{"formula": "Pt₅InBi", "sg": "P4/mmm, tetragonal", "xc": "DFT (r2SCAN)", "remark": "metallic, and in good metals electrons carry most of the heat", "bulk over shear modulus": 3.64, "longitudinal sound speed [km/s]": 3.70, "transverse sound speed [km/s]": 1.66, "mean sound speed [km/s]": 1.87, "Debye temperature [K]": 212, "minimum lattice thermal conductivity [W/(m K)]": 0.57}
{"formula": "PdCuZnAl", "sg": "P4mm", "xc": "DFT (r2SCAN)", "interband ε2 (3 eV)": 9.3, "interband ε2 (5 eV)": 6.4}
{"formula": "NaTlPuF₆", "sg": "P3̄1c, trigonal", "xc": "hybrid DFT (HSE06)", "calculated band gap [eV]": 3.79}
{"formula": "MgMnIr₄Ga₂", "sg": "P4/mmm, tetragonal", "xc": "DFT (r2SCAN)", "elastic constant (C11) [GPa]": 387, "elastic constant (C12) [GPa]": 116, "elastic constant (C13) [GPa]": 167, "elastic constant (C33) [GPa]": 330, "elastic constant (C44) [GPa]": 136, "elastic constant (C66) [GPa]": 84.3}
{"formula": "La₂ZnSn₂", "sg": "C2/m, monoclinic", "xc": "DFT (r2SCAN)", "energy of formation [eV/atom]": -0.77}
{"formula": "Ca₃Y₂TaN₆", "sg": "C2/m, monoclinic", "xc": "DFT (r2SCAN)", "bulk modulus [GPa]": 149}
{"formula": "LaY₃Al₈", "sg": "R3m, rhombohedral", "xc": "DFT (r2SCAN)", "absorption of a small sphere in water (400 to 700 nm) [μm²/μm³]": 13, "absorption of a small sphere in water (700 to 1350 nm) [μm²/μm³]": 3.8}
{"formula": "KB₅O₇(OH)₂", "sg": "P2₁/c, monoclinic", "xc": "DFT (r2SCAN)", "elastic constant (C11) [GPa]": 46.3, "elastic constant (C12) [GPa]": 48.5, "elastic constant (C13) [GPa]": 17.0, "elastic constant (C22) [GPa]": 74.1, "elastic constant (C23) [GPa]": 10.0, "elastic constant (C33) [GPa]": 70.0}
{"formula": "stibivanite (VSb₂O₅)", "sg": "C2/c, monoclinic", "xc": "r2SCAN+U", "sizes of spin moments (with spin-orbit coupling, V) [μB]": 0.69}
{"formula": "C₇HClKNO₄", "sg": "P2₁/c, monoclinic", "xc": "r2SCAN+rVV10", "electron density of states mass [m_e]": 6.4, "effective density of conduction states at 300 K [per cm³]": 4.1e+20, "distance to the next conduction band [eV]": 0.00, "hole mass [m_e]": 9.3, "hole density of states mass [m_e]": 8.9, "effective density of valence states at 300 K [per cm³]": 6.7e+20}
{"formula": "Sc₅Co₄Si₁₀", "sg": "P4/mbm, tetragonal", "xc": "DFT (r2SCAN)", "resistivity times mean free path along worst axis [×10⁻¹⁶ Ω m²]": 45.5}
{"formula": "LaAu3Si2", "sg": "C2/m", "xc": "DFT (r2SCAN)", "mean Bader charge (La) [e]": 1.64, "mean Bader charge (Au) [e]": -0.74, "mean Bader charge (Si) [e]": 0.29}